| Compound | Space group | System | Functional | Remark | Effective mass of electrons [mₑ] | lab value |
|---|---|---|---|---|---|---|
| cubic AlCs3F6 | - | +2% [111] uniaxial strain, lateral dimensions fixed | RPBE | - | 0.46 | - |
| Ge2HfO8Zr | I-4, no. 82 | -2% (001) biaxial strain | GGA-PBE | - | 0.82 | - |
| Na2O3Pt | Fddd, no. 70 | - | r²SCAN | - | 1.69 | - |
| BrITl2 | P4/mmm, no. 123 | - | LDA | - | 0.28 | - |
| InO4ScZn | R3m, no. 160 | 12 GPa | rev-vdW-DF2 | - | 0.28 | - |
| Br3CaTl | Pm-3m, no. 221 | - | r²SCAN | - | 0.48 | - |
| O5TiW | Pmn21, no. 31 | -0.75% (100) biaxial strain | GGA-PBE | - | 0.70 | - |
| TlY2CuS4 | Cmcm | - | GGA-PBEsol | - | 0.58 | - |
| Mo2S3Se | - | freestanding sheet, under an in-plane biaxial strain of -0.8% | GLLB-SC | - | 0.50 | - |
| In3GaTe4 | - | sheet, +4.5% biaxial strain in its plane | TPSS | - | 0.14 | - |
| KBe2BO3F2 | R32 | - | mBJ | - | 0.69 | - |
| CsTlCl3 | Fm-3m | +2% uniaxial strain along [110], other dimensions held | GGA-PBEsol | - | 0.26 | - |
| BaCa2F6 | P-3m1, no. 164 | - | GLLB-SC | - | 0.57 | - |
| CaHf2O6Sr | P4/mmm, no. 123 | - | GGA-PBE | - | 0.48 | - |
| In2O6ScY | P-3m1, no. 164 | - | GGA-PBE | - | 0.33 | - |
| HfO8Zr3 | C222, no. 21 | +1.5% (100) biaxial strain | LDA | - | 0.62 | - |
| AlGaN2 | R-3m, no. 166 | - | GGA-PBE | - | 0.32 | - |
| KNaNb2O6 | R3m | - | GGA-PBEsol | - | 0.65 | - |
| rock-salt BaS | Fm-3m | - | GGA-PBEsol | - | 0.40 | - |
| O2Si | Imma, no. 74 | -0.8% (100) biaxial strain | revPBE+D3(BJ) | - | 0.62 | O2Si (amorphous): electron mass = 0.5 m_e (film, tunnelling effective mass, thermally grown thin oxide, Fowler-Nordheim tunnelling) |
| K2FCl | P4/mmm | - | GGA-PBEsol | - | 0.50 | - |
| Ga3InN4 | Pm, no. 6 | +1% strain applied along the [010] axis | GGA-PBE | - | 0.10 | - |
| Hf3Se8Zr | P-4m2, no. 115 | - | TPSS | doubtful: the gap is so narrow that the bands may be inverted | 0.46 | - |
| GeO4Zr | Pmmn, no. 59 | - | r²SCAN | - | 0.31 | - |